First-principles data

Calculations on NaPbI3 (Pm-3m) with LDA+SOC yield a calculated band gap of 0.00 eV.